DFT results

Formula, Case, Functional, Remark, ¹⁷O NMR quadrupolar coupling parameter C_Q [MHz], Electric-field-gradient (EFG) asymmetry η
non-crystalline In–Ga–Zn oxide with [In]:[Ga]:[Zn] = 3:1:2, "O atom (bonded to 2 In and 1 Zn at 2.01 to 2.14 Å), defect-free, melt-quenched sample 7", r2SCAN meta-GGA, "such values missed their lab check; a learned potential made the glass; the sign means little, as η is near 1", -3.18, 1